Simulation summary

formula  symmetry  method  result
Ba2YPd3Sb4  P-4m2  r²SCAN+rVV10  interband part of Im ε(ω) at a photon energy of 0.5 eV 45; interband part of Im ε(ω) at a photon energy of 0.75 eV 17; interband part of Im ε(ω) at a photon energy of 1 eV 11; interband part of Im ε(ω) at a photon energy of 1.25 eV 9.2; interband part of Im ε(ω) at a photon energy of 1.5 eV 8.3; interband part of Im ε(ω) at a photon energy of 2 eV 9.0
LaYIr2P2O2  P4mm  r2SCAN  interband part of Im ε(ω) at a photon energy of 0.5 eV 0.45; interband part of Im ε(ω) at a photon energy of 0.75 eV 3.6; interband part of Im ε(ω) at a photon energy of 1 eV 3.8; interband part of Im ε(ω) at a photon energy of 1.25 eV 4.9; interband part of Im ε(ω) at a photon energy of 1.5 eV 5.1; interband part of Im ε(ω) at a photon energy of 2 eV 5.2
Y2Pt3ZnAl4  P-4m2  r2SCAN  interband part of Im ε(ω) at a photon energy of 3 eV 7.0; interband part of Im ε(ω) at a photon energy of 5 eV 8.0
Tm3Ru  Pnma  r2SCAN  interband part of Im ε(ω) at a photon energy of 0.5 eV 70; interband part of Im ε(ω) at a photon energy of 0.75 eV 49; interband part of Im ε(ω) at a photon energy of 1 eV 37; interband part of Im ε(ω) at a photon energy of 1.25 eV 28; interband part of Im ε(ω) at a photon energy of 1.5 eV 20; interband part of Im ε(ω) at a photon energy of 2 eV 20
ordered Zr2In0.5Al0.5N  P-6m2  r2SCAN  interband part of Im ε(ω) at a photon energy of 3 eV 12; interband part of Im ε(ω) at a photon energy of 5 eV 8.2
Zr5Fe4Rh  P4/mmm  r2SCAN  interband part of Im ε(ω) at a photon energy of 3 eV 17; interband part of Im ε(ω) at a photon energy of 5 eV 12
BaAu5In2  Immm  r2SCAN  interband part of Im ε(ω) at a photon energy of 3 eV 6.1; interband part of Im ε(ω) at a photon energy of 5 eV 4.8
Ti4Ni4Ge7  I4/mmm  r2SCAN  interband part of Im ε(ω) at a photon energy of 3 eV 16; interband part of Im ε(ω) at a photon energy of 5 eV 14
V3Ru4Si  R-3m  r2SCAN  interband part of Im ε(ω) at a photon energy of 3 eV 32; interband part of Im ε(ω) at a photon energy of 5 eV 13
ordered Ba0.75Ca0.25Pt2  R3m  r2SCAN  interband part of Im ε(ω) at a photon energy of 0.5 eV 45; interband part of Im ε(ω) at a photon energy of 0.75 eV 22; interband part of Im ε(ω) at a photon energy of 1 eV 19; interband part of Im ε(ω) at a photon energy of 1.25 eV 19; interband part of Im ε(ω) at a photon energy of 1.5 eV 24; interband part of Im ε(ω) at a photon energy of 2 eV 29
HfPd9Sn2  P4/mmm  r2SCAN  interband part of Im ε(ω) at a photon energy of 0.5 eV 29; interband part of Im ε(ω) at a photon energy of 0.75 eV 36; interband part of Im ε(ω) at a photon energy of 1 eV 45; interband part of Im ε(ω) at a photon energy of 1.25 eV 38; interband part of Im ε(ω) at a photon energy of 1.5 eV 44; interband part of Im ε(ω) at a photon energy of 2 eV 29
1T-TiTe2  P-3m1  r²SCAN+rVV10  interband part of Im ε(ω) at a photon energy of 3 eV 13; interband part of Im ε(ω) at a photon energy of 5 eV 6.0
BaPd2AsP  I4/mmm  r2SCAN  interband part of Im ε(ω) at a photon energy of 0.5 eV 32; interband part of Im ε(ω) at a photon energy of 0.75 eV 19; interband part of Im ε(ω) at a photon energy of 1 eV 14; interband part of Im ε(ω) at a photon energy of 1.25 eV 15; interband part of Im ε(ω) at a photon energy of 1.5 eV 11; interband part of Im ε(ω) at a photon energy of 2 eV 9.6
Sr2Pd3CuSi2  P3m1  r2SCAN  interband part of Im ε(ω) at a photon energy of 3 eV 5.2; interband part of Im ε(ω) at a photon energy of 5 eV 5.9
Rh4PtGa5  P4/mmm  r2SCAN  interband part of Im ε(ω) at a photon energy of 3 eV 13; interband part of Im ε(ω) at a photon energy of 5 eV 5.9
La8Si3Te4S  R-3m  r²SCAN+rVV10  interband part of Im ε(ω) at a photon energy of 0.5 eV 2.0; interband part of Im ε(ω) at a photon energy of 0.75 eV 1.4; interband part of Im ε(ω) at a photon energy of 1 eV 4.7; interband part of Im ε(ω) at a photon energy of 1.25 eV 9.2; interband part of Im ε(ω) at a photon energy of 1.5 eV 9.3; interband part of Im ε(ω) at a photon energy of 2 eV 7.0
Sr2Ir5Si4  Fmmm  r2SCAN  interband part of Im ε(ω) at a photon energy of 3 eV 8.7; interband part of Im ε(ω) at a photon energy of 5 eV 6.2
Ni3Cu  Pm-3m  r2SCAN  interband part of Im ε(ω) at a photon energy of 3 eV 10; interband part of Im ε(ω) at a photon energy of 5 eV 4.6
CoPd2Te6  P-31m  r²SCAN+rVV10  interband part of Im ε(ω) at a photon energy of 3 eV 10; interband part of Im ε(ω) at a photon energy of 5 eV 4.1
Th2OsInPb  P21/m  r2SCAN  interband part of Im ε(ω) at a photon energy of 0.5 eV 85; interband part of Im ε(ω) at a photon energy of 0.75 eV 54; interband part of Im ε(ω) at a photon energy of 1 eV 43; interband part of Im ε(ω) at a photon energy of 1.25 eV 37; interband part of Im ε(ω) at a photon energy of 1.5 eV 30; interband part of Im ε(ω) at a photon energy of 2 eV 20
YPd2Au5  Pbam  r2SCAN  interband part of Im ε(ω) at a photon energy of 3 eV 12; interband part of Im ε(ω) at a photon energy of 5 eV 6.5
ZrPdIn2  Cmcm  r2SCAN  interband part of Im ε(ω) at a photon energy of 0.5 eV 26; interband part of Im ε(ω) at a photon energy of 0.75 eV 24; interband part of Im ε(ω) at a photon energy of 1 eV 32; interband part of Im ε(ω) at a photon energy of 1.25 eV 33; interband part of Im ε(ω) at a photon energy of 1.5 eV 25; interband part of Im ε(ω) at a photon energy of 2 eV 20
LaMgNiSi2  I-4m2  r2SCAN  interband part of Im ε(ω) at a photon energy of 0.5 eV 5.7; interband part of Im ε(ω) at a photon energy of 0.75 eV 36; interband part of Im ε(ω) at a photon energy of 1 eV 29; interband part of Im ε(ω) at a photon energy of 1.25 eV 22; interband part of Im ε(ω) at a photon energy of 1.5 eV 20; interband part of Im ε(ω) at a photon energy of 2 eV 16
Mg2Pd3Zn3  Pmmm  r2SCAN  interband part of Im ε(ω) at a photon energy of 3 eV 8.4; interband part of Im ε(ω) at a photon energy of 5 eV 5.1